Simulation summary

Within DFT-r2SCAN, the La-Au-Ga compound LaAuGa$_{4}$ (P2$_{1}$/m, no. 11) is found to have a resistivity times mean free path along worst axis of 20.5 ×10⁻¹⁶ Ω m².
Within DFT-r2SCAN, the Ca-Pd-Ga-Al compound Ca$_{2}$Pd$_{3}$Ga$_{4}$Al (P-4m2, no. 115) is found to have a resistivity times mean free path along worst axis of 30.5 ×10⁻¹⁶ Ω m².
Within DFT-r2SCAN, Dy (R-3m) is found to have a resistivity times mean free path along worst axis of 48.8 ×10⁻¹⁶ Ω m².
the Ca-In-Ga compound Ca$_{4}$InGa$_{3}$ (Pmm2, no. 25) was studied in DFT-r2SCAN, where its resistivity times mean free path along worst axis equals 55.5 ×10⁻¹⁶ Ω m².
the Ti-Fe-Co compound Ti$_{3}$FeCo$_{2}$ (P4/mmm, no. 123) was studied in DFT-r2SCAN, where its resistivity times mean free path along worst axis equals 13.1 ×10⁻¹⁶ Ω m² and its spin polarisation of current equals 60 %.
Ni2Pt8Ge (C2/m) was studied in DFT-r2SCAN, where its resistivity times mean free path along worst axis equals 17.6 ×10⁻¹⁶ Ω m² and its spin polarisation of current equals 23 %.
Y$_{8}$Te$_{3}$Se$_{3}$S (R-3m, no. 166) was studied in r²SCAN+rVV10, where its resistivity times mean free path along worst axis equals 72.0 ×10⁻¹⁶ Ω m².
Within r²SCAN+rVV10, Tl$_{3}$Sc$_{2}$InTe$_{6}$ (thallium scandium indium telluride) (C2/m, no. 12) is found to have a resistivity times mean free path along worst axis of 146 ×10⁻¹⁶ Ω m².
Within DFT-r2SCAN, Ni3Cu2Ga2 (C2/m) is found to have a resistivity times mean free path along worst axis of 11.8 ×10⁻¹⁶ Ω m².
the Y-Cu-Zn compound Y$_{2}$Cu$_{3}$Zn$_{5}$ (P-4m2, no. 115) was studied in DFT-r2SCAN, where its resistivity times mean free path along worst axis equals 23.0 ×10⁻¹⁶ Ω m².
HfMo2Be9 (R-3m) was studied in DFT-r2SCAN, where its resistivity times mean free path along worst axis equals 59.2 ×10⁻¹⁶ Ω m².
Within DFT-r2SCAN, the Fe-Pt-Cu compound FePt$_{2}$Cu$_{2}$ (C2/m, no. 12) is found to have a resistivity times mean free path along worst axis of 12.9 ×10⁻¹⁶ Ω m² and a spin polarisation of current of 48 %.
Within DFT-r2SCAN, Ba$_{2}$Zn$_{5}$Si (barium zinc silicide) (Cmcm, no. 63) is found to have a resistivity times mean free path along worst axis of 42.3 ×10⁻¹⁶ Ω m².
Within DFT-r2SCAN, the Sr-Pd-Pt-Sn compound SrPdPtSn$_{2}$ (I-4m2, no. 119) is found to have a resistivity times mean free path along worst axis of 16.1 ×10⁻¹⁶ Ω m².
Within DFT-r2SCAN, Nb$_{2}$Pd$_{9}$Te (niobium palladium telluride) (P4/mmm, no. 123) is found to have a resistivity times mean free path along worst axis of 57.8 ×10⁻¹⁶ Ω m².
Within DFT-r2SCAN, the Ta-V-Pt compound Ta$_{3}$V$_{3}$Pt$_{2}$ (R32, no. 155) is found to have a resistivity times mean free path along worst axis of 19.3 ×10⁻¹⁶ Ω m² and a spin polarisation of current of -9 %.
Within DFT-r2SCAN, Pd$_{8}$Cu$_{2}$Sb (palladium copper antimonide) (C2/m, no. 12) is found to have a resistivity times mean free path along worst axis of 18.6 ×10⁻¹⁶ Ω m².
the Co-In-Sn compound CoInSn$_{3}$ (C2/m, no. 12) was studied in DFT-r2SCAN, where its resistivity times mean free path along worst axis equals 21.0 ×10⁻¹⁶ Ω m².
Within DFT-r2SCAN, LaNiRhGaP (P4/nmm, no. 129) is found to have a resistivity times mean free path along worst axis of 13.2 ×10⁻¹⁶ Ω m².
Within DFT-r2SCAN, the Y-Sc-Zn compound YScZn$_{6}$ (P4/mmm, no. 123) is found to have a resistivity times mean free path along worst axis of 13.7 ×10⁻¹⁶ Ω m².
Within DFT-r2SCAN, the Ac-Cu-Ga compound AcCuGa$_{6}$ (P4/mmm, no. 123) is found to have a resistivity times mean free path along worst axis of 30.7 ×10⁻¹⁶ Ω m².
Within DFT-r2SCAN, Mg2Pd2In (Fdd2) is found to have a resistivity times mean free path along worst axis of 19.5 ×10⁻¹⁶ Ω m².
Within DFT-r2SCAN, MgAu2 (Cmcm) is found to have a resistivity times mean free path along worst axis of 10.5 ×10⁻¹⁶ Ω m².
Within DFT-r2SCAN, MnVS$_{3}$ (manganese vanadium sulfide) (P2$_{1}$/m, no. 11) is found to have a resistivity times mean free path along worst axis of 215 ×10⁻¹⁶ Ω m².
the Mg-Hf-Zr compound MgHf$_{6}$Zr (Amm2, no. 38) was studied in DFT-r2SCAN, where its resistivity times mean free path along worst axis equals 32.6 ×10⁻¹⁶ Ω m².
Within DFT-r2SCAN, the La-Ni-Zn compound La$_{2}$Ni$_{3}$Zn$_{2}$ (C2/m, no. 12) is found to have a resistivity times mean free path along worst axis of 34.7 ×10⁻¹⁶ Ω m².
Within DFT-r2SCAN, the Sc-Mg-Zn compound ScMg$_{2}$Zn$_{6}$ (P6/mmm, no. 191) is found to have a resistivity times mean free path along worst axis of 13.2 ×10⁻¹⁶ Ω m².
Within DFT-r2SCAN, the Sc-Ni-Ir-Cu compound Sc$_{4}$Ni$_{2}$IrCu (R-3m, no. 166) is found to have a resistivity times mean free path along worst axis of 11.9 ×10⁻¹⁶ Ω m².
Within DFT-r2SCAN, the Fe-Rh-Ir compound FeRh$_{2}$Ir$_{2}$ (Immm, no. 71) is found to have a resistivity times mean free path along worst axis of 12.8 ×10⁻¹⁶ Ω m².
Sc6Ni2Al (Immm) was studied in DFT-r2SCAN, where its resistivity times mean free path along worst axis equals 48.6 ×10⁻¹⁶ Ω m².
Within DFT-r2SCAN, the La-Pd-Ga compound LaPd$_{2}$Ga$_{4}$ (Pnma, no. 62) is found to have a resistivity times mean free path along worst axis of 30.4 ×10⁻¹⁶ Ω m².
the Hf-Mn-Cu compound Hf$_{2}$MnCu (P4/mmm, no. 123) was studied in DFT-r2SCAN, where its resistivity times mean free path along worst axis equals 21.8 ×10⁻¹⁶ Ω m² and its spin polarisation of current equals 14 %.